Formula, Space group, System, Functional, Remark, Result, experimental value
ScPdGe, P31m, -, DFT-r2SCAN, -, DOS within ~0.4 eV of E_F 0.508 states/eV per atom, -
Au3Cu, Pm-3m, "mercury substitutional on gold, 8.33% Hg doping", DFT-PBEsol, -, DOS within ~0.4 eV of E_F 0.282 states/eV per atom, -
Nb3AlC, Cmcm, "neutral niobium vacancy (15-fold site), 30-atom supercell", DFT-r2SCAN, -, DOS within ~0.4 eV of E_F 0.495 states/eV per atom, -
Cu3Au-type VPt3, -, -, DFT (LDA), -, DOS within ~0.4 eV of E_F 1.031 states/eV per atom; degree of spin polarisation around E_F 60.82 %; maximum spin magnetic moment on a single atom 1.269 μ_B, "VPt3 (phase not stated): ordered moment = 1 μB (for V, 1.7 K, atomically ordered)"
Hf4C2SbTe, P-6m2, "N substituting for C, 1 in 8", rVV10, -, DOS within ~0.4 eV of E_F 0.350 states/eV per atom, -
Sc4CNO2, I4/mmm, "zirconium substitutional on scandium (next to 1 C, 1 N and 4 O), 1 of 16 replaced", DFT-r2SCAN, -, DOS within ~0.4 eV of E_F 0.206 states/eV per atom, -
Co2PdNi2, R3m, -, vdW-DF2, -, DOS within ~0.4 eV of E_F 1.257 states/eV per atom; degree of spin polarisation around E_F -63.13 %; maximum spin magnetic moment on a single atom 1.691 μ_B, -
Y6ZnTe3S2, C2/m, "chlorine substitutional on sulfur, 1 of 6 replaced", r2SCAN+SOC, -, DOS within ~0.4 eV of E_F 0.400 states/eV per atom, -
WC-type niobium nitride, -, "germanium substitutional on niobium, 1 of 18 replaced", DFT-HSE06, -, DOS within ~0.4 eV of E_F 0.142 states/eV per atom, -
HfCoAl2, P4/mmm, "zirconium substitutional on hafnium, 1 of 8 replaced", HSE12s, -, DOS within ~0.4 eV of E_F 0.348 states/eV per atom; maximum spin magnetic moment on a single atom 1.892 μ_B, -
Mg4Ag3In, P4/mmm, -, DFT-PBEsol, -, DOS within ~0.4 eV of E_F 0.281 states/eV per atom, -
Co3NiAs3S5, R3, "Cr substituting for Co, 1 in 6", r2SCAN+rVV10, -, DOS within ~0.4 eV of E_F 0.408 states/eV per atom, -
Nb3AuN, R-3m, "aluminum substitutional on gold, 1 of 7 replaced", TM, -, DOS within ~0.4 eV of E_F 0.775 states/eV per atom, -
GeSi3C3Sn, Pm, "As substituting for Sn, 1 in 4", DFT-r2SCAN, -, DOS within ~0.4 eV of E_F 0.061 states/eV per atom, -
Cr2Co5Ir, I4/mmm, -, DFT-r2SCAN, -, DOS within ~0.4 eV of E_F 1.088 states/eV per atom; Poisson's ratio (Hill) 0.296; polycrystalline P-wave velocity 5.097 km s⁻¹; transverse wave speed c_T in a polycrystalline solid 2.742 km s⁻¹; Debye temperature Θ_D from the average sound velocity 400.9 K, -
ScV4Al8, I4/mmm, "neutral scandium antisite on the vanadium site, 26-atom supercell", mTASK, "doubtful: the cells may be in different spin or electronic states, so their differences needn't come from the stated change", DOS within ~0.4 eV of E_F 0.453 states/eV per atom, -
Co8Pt, I4/mmm, "neutral cobalt vacancy (next to 11 Co and 1 Pt), 27-atom supercell", DFT-HSE06, "doubtful: the cells may be in different spin or electronic states, so their differences needn't come from the stated change", DOS within ~0.4 eV of E_F 0.281 states/eV per atom; degree of spin polarisation around E_F -34.59 %; total spin magnetic moment of the cell 46.34 μ_B; maximum spin magnetic moment on a single atom 2.185 μ_B, -
ordered W0.5Mo1.5N, P-4m2, "neutral molybdenum antisite on the tungsten site, 24-atom supercell", DFT-PBEsol, doubtful: the cell isn't fully relaxed, DOS within ~0.4 eV of E_F 0.597 states/eV per atom, -
Hf3C2Sb, P63/mmc, "neutral carbon interstitial, 36-atom supercell", DFT-HSE06, -, DOS within ~0.4 eV of E_F 0.259 states/eV per atom, -
Rh7Pt5, C2/m, "gold substitutional on rhodium (next to 5 Pt and 7 Rh), 1 of 21 replaced", DFT-HSE06, -, DOS within ~0.4 eV of E_F 1.086 states/eV per atom, -
Ca3Cu2Al7, C2/m, "iron substitutional on copper, 1 of 6 replaced", DFT-r2SCAN, -, DOS within ~0.4 eV of E_F 0.395 states/eV per atom; degree of spin polarisation around E_F -7.82 %; total spin magnetic moment of the cell 2.731 μ_B; maximum spin magnetic moment on a single atom 2.633 μ_B, -
La3Ru2Zn9, C2/m, "neutral O interstitial, 28-atom cell", vdW-DF3-opt2, -, DOS within ~0.4 eV of E_F 0.576 states/eV per atom, -
Nb4AlGeC2, P-6m2, -, DFT-HSE06, -, DOS within ~0.4 eV of E_F 0.306 states/eV per atom; shear modulus (VRH average) 116.6 GPa; Young's modulus E in the Hill approximation 293.2 GPa; elastic tensor component C11 324.4 GPa; elastic tensor component C12 123.3 GPa; elastic tensor component C13 153.2 GPa, -
WPt6Ni, P4/mmm, "neutral Pt vacancy (next to 8 Pt and 4 W), 32-atom cell", DFT-r2SCAN, -, DOS within ~0.4 eV of E_F 0.768 states/eV per atom; degree of spin polarisation around E_F -24.26 %; maximum spin magnetic moment on a single atom 1.043 μ_B, -
Ti2Ag, I4/mmm, "Cd substituting for Ti, 10% Cd", DFT-PBEsol, -, DOS within ~0.4 eV of E_F 0.798 states/eV per atom, -
La3RhAl3Sn2, P31m, "Ge substituting for Sn, 1 in 6", rev-vdW-DF2, -, DOS within ~0.4 eV of E_F 0.460 states/eV per atom, -
VHf2NbC4, P-1, "Cl substituting for C (next to 3 Hf, 1 Nb and 2 V), 1 in 16", DFT-r2SCAN, -, DOS within ~0.4 eV of E_F 0.291 states/eV per atom, -
Y2GaSnGe, P21/m, -, r2SCAN+SOC, -, DOS within ~0.4 eV of E_F 0.471 states/eV per atom, -
RuCuAl2, Fm-3m, "germanium substitutional on aluminum, 1 of 16 replaced", DFT-PBEsol, -, DOS within ~0.4 eV of E_F 0.423 states/eV per atom, -
GaFeN2, P-4m2, -, vdW-DF3-opt2, -, DOS within ~0.4 eV of E_F 0.618 states/eV per atom, -
ordered BaIn3.5Al0.5, C222, "lead substitutional on indium (site 1 of 5), 1 of 21 replaced", r2SCAN+SOC, -, DOS within ~0.4 eV of E_F 0.286 states/eV per atom, -
TaW2MoSe8, Cm, "tellurium substitutional on selenium (site 8 of 8), 3.12% Te doping", r2SCAN+D3(BJ)-ATM, -, DOS within ~0.4 eV of E_F 0.231 states/eV per atom, -